optB88-vdW//rev-vdW-DF2 run on the reaction Ti(N(CH3)2)2* + H* → Ti(N(CH3)2)* + HN(CH3)2* on N/Ti-terminated TiN(100) (remark: this method puts whole depositions too far uphill) finished: ΔrE for separately adsorbed species = 1.16 eV
rev-vdW-DF2 run on a parallel bilayer of H-MoTe2 in AbA BcB stacking, at -1% biaxial strain, sites lettered from the bottom, anions in capitals (remark: not checked against measurements) finished: valence band maximum with respect to the top-surface vacuum level = -5.046 eV, CBM vs. vacuum (top surface) = -4.074 eV
r2SCAN+rVV10 run on titanium-doped zinc blende Zn0.67Mg0.33O, 2.08% of cation sites, with vacancy compensation on 2.08% of cation sites, fully relaxed, single Zn30Mg16TiO48 SQS finished: average QTAIM atomic charge of Zn = 1.27 e, average QTAIM atomic charge of Mg = 1.73 e, average QTAIM atomic charge of Ti = 2.21 e, average QTAIM atomic charge of O = -1.42 e
optB88-vdW//rev-vdW-DF2 run on reaction Ru(CH2CHCHCH2)(PhEt)* + O* → Ru(CH2CHCCH2)(PhEt)* + OH* on Ru(10-15), PhEt: ethylbenzene (remark: the same calculation in rev-vdW-DF2 missed its lab check) finished: Ea relative to separately adsorbed reactants = 2.24 eV
LAK on r2SCAN geometries run on amorphous InGaZnO_x (In/Ga/Zn molar ratio 1/4/1), O atom (bonded to 3 Ga at 1.82 to 2.16 Å), quenched structure 2, no defects (remark: such values missed their lab check; a learned potential made the glass) finished: ¹⁷O quadrupole coupling constant (C_Q) = 6.68 MHz
PBEsol on r2SCAN+rVV10 geometries run on perovskite SrTiO3 with 2 Y for Sr and 1 Sr vacancy in 4 formula units, lowest arrangement found, stress-free, space group Pm, pseudocubic axes a ≤ b ≤ c (remark: this method missed its lab check) finished: high-frequency dielectric constant along a = 5.79, clamped-ion permittivity along the b axis = 5.85, clamped-ion dielectric constant in the c direction = 6.14
one-shot HSE06 on r2SCAN+rVV10 orbitals and geometries run on unsupported (010) nanosheet comprising 4 cationic layers of orthorhombic Pca21-HfO2, polarization along c, H2O adsorbed on both sides, 2 per side per 26 Å² surface cell (remark: not checked against measurements; sensitive to the arrangement of H; the k-mesh can miss a band edge) finished: mean IE of the two faces = 8.12 eV, depth of the conduction band minimum below the vacuum level, averaged over both faces = 1.71 eV, calculated VBM–CBM gap (counting any surface states) = 6.41 eV
DFT (r2SCAN) run on amorphous indium gallium oxide with an atomic In:Ga ratio of 3:1, Ga atom (bonded to 4 O; 3.33 Å from the defect) at an O vacancy (charge 0; the missing O was bonded to 2 In and 2 Ga; nearest metals Ga at 1.8 Å, In at 1.9 Å, Ga at 2.2 Å, In at 2.7 Å and Ga at 3.3 Å) (remark: not checked against measurements; a learned potential made the glass; it may ionize in a larger cell; with the core hole its sign may differ) finished: initial-state gallium 1s core-electron binding energy minus its mean value in the film without defects = -0.06 eV, initial-state ΔBE(Ga 1s) vs. the same atom without the defect = -0.05 eV
DFT (PBEsol) run on Ce-doped t-Hf0.5Zr0.5O2 (P42/nmc, 6.25% Ce on cation sites), coherent with the (001) plane of the polar phase at -1% biaxial strain, in its own most stable orientation, one SQS supercell (Hf15Zr15Ce2O64) (remark: not checked against measurements) finished: calculated VBM–CBM gap (counting any defect levels) = 2.48 eV
DFT (r2SCAN) run on amorphous InGaZnO_x (In/Ga/Zn molar ratio 3/1/2), In atom (neighbours O at 2.12, 2.14, 2.17, 2.19, 2.25 and 2.36 Å; nearest metal Zn at 3.02 Å; 3.52 Å from the defect) at interstitial H (charge 0; as H on metal; nearest metals Zn at 1.7 Å, Zn at 1.9 Å, In at 2.7 Å, Ga at 3.1 Å and In at 3.3 Å) (remark: a learned potential made the glass; the structure isn't a minimum in HSE06; this form is never the stable one in HSE06) finished: local s spin magnetization inside the PAW sphere = -0.001 electrons, p-orbital spin population in the atom's PAW sphere = -0.001 electrons, d-orbital spin population in the atom's PAW sphere = 0.000 electrons
transition-state theory on optB88-vdW//r2SCAN+rVV10 run on a-Si3N4 with an areal density of 4.3 per nm² for NH2 and 4.3 per nm² for NH, (benzene)(1,3-cyclohexadiene)ruthenium adsorbed on a full inhibitor layer of acetic acid (bound by AcOH + NH2* → C2H3O2* + NH3; 4.3 per nm²), lateral cell area: 1.16 nm² (remark: not checked against measurements; one patch of a glass that a learned potential made; the slab has a lower form; with estimated vibrations) finished: Arrhenius activation energy of molecular desorption at 250 °C = 0.91 eV, base-10 logarithm of the rate constant for desorption of the intact molecule in s⁻¹ at 150 °C = 7.1, base-10 logarithm of the rate constant for desorption of the intact molecule in s⁻¹ at 250 °C = 9.2, base-10 logarithm of the rate constant for desorption of the intact molecule in s⁻¹ at 350 °C = 10.6
rev-vdW-DF2//r2SCAN+rVV10 run on SiH3(NiPr2) adsorbed on monolayer MoS2 (freestanding), not dissociated, surface concentration 0.72E14 cm-2 (remark: not checked against measurements) finished: adsorption energy E_ads (negative = exothermic) = -0.52 eV
DFT (r2SCAN) run on amorphous In-Zn oxide (In:Zn = 1:1), Zn atom (bonded to 4 O; 3.04 Å from the defect) at interstitial H (charge -1; as a hydroxyl; nearest metals In at 2.3 Å, In at 2.7 Å, Zn at 2.8 Å, In at 2.8 Å and Zn at 3.0 Å) (remark: not checked against measurements; a learned potential made the glass; it may ionize in a larger cell; metals trap two of the electrons, and in HSE06 such forms are almost never as stable as charge +1; includes a lasting rearrangement of the glass; without the cell's charged background, about 0.2 eV higher per unit of positive charge; with the core hole its sign may differ) finished: initial-state zinc 1s core-electron binding energy minus its mean value in the film without defects = 0.01 eV, initial-state ΔBE(Zn 1s) vs. the same atom without the defect = 0.21 eV
r2SCAN+rVV10 run on bare Cu(111) surface, O atom (bonded to 2 O) of intact adsorbed O3, at a coverage of 1.14/nm² (remark: at best metastable, as a reacted form is lower) finished: bond length d(O-O) = 1.43 Å, z − z(top heavy atom of the adsorbate-free surface) = 2.4 Å
ωB97M-V without VV10//ωB97X-D3(BJ) run on gaseous Se(NHMe)2, name: bis(methylamido)selenium finished: permanent dipole moment = 2.37 D
r2SCAN+rVV10 run on pristine bixbyite Sc2O3(111) surface, reaction Sc* + Hacac(g) → Sc(acac)* + H* (on O) at a top Sc atom (originally bonded to 5 O), lateral cell area of 1.67 nm² (remark: not checked against measurements; a state may be metastable) finished: ΔE_uptake of the ligand = -2.32 eV